First-principles data

HSE06 predicts that Au on Ca's site in CaF2 (Fm-3m) has an emission width at 300 K (electron capture at charge 0) of 0.91 eV.
DD-RSH-CAM predicts that Ca on Mg's site in MgZnO2 (Pmc21) (an ordered alloy) has an emission width at 300 K (electron capture at charge +1) of 0.67 eV.
DD-RSH-CAM predicts that a Fe interstitial (Fe<sub>i</sub>) in Al<sub>4</sub>AsSb<sub>3</sub> (P-43m) (chemically ordered alloy) (remark: a lower state may be missing; a less sure level; this method missed its lab check on levels) has an emission width at 300 K (hole capture at charge +1) of 0.21 eV.
DD-RSH-CAM gives a Mn-for-Al substitution (Mn<sub>Al</sub>) in Al<sub>3</sub>N<sub>4</sub>Y (Cm) (atomically ordered alloy, substitution at the 2a Wyckoff site, 4 neighbouring N atoms, average site–N distance 1.95 Å) (remark: this method missed its lab check on levels) an emission width at 300 K (electron capture at charge 0) of 0.63 eV.
DD-RSH-CAM gives Nb on Ga's site in zinc-blende GaP (F-43m) an emission width at 300 K (electron capture at charge +1) of 0.22 eV.
HSE06 gives a Be-for-Zn substitution (Be<sub>Zn</sub>) in zinc orthostannate (P4<sub>1</sub>22) (lattice site of multiplicity 4 and Wyckoff letter a, bonded to 6 O, bond lengths averaging 2.13 Å) (remark: a charge may not be stable) an emission width at 300 K (electron capture at charge +1) of 0.67 eV.
HSE06 predicts that a Pd interstitial (Pd<sub>i</sub>) in rutile germanium dioxide (P4<sub>2</sub>/mnm) (remark: a lower state may be missing; this method missed its lab check on levels) has an emission width at 300 K (electron capture at charge +3) of 0.73 eV.
DD-RSH-CAM gives a Cd-for-Be substitution (Cd<sub>Be</sub>) in bromellite (beryllium oxide) (remark: a charge may not be stable) an emission width at 300 K (hole capture at charge -1) of 0.87 eV.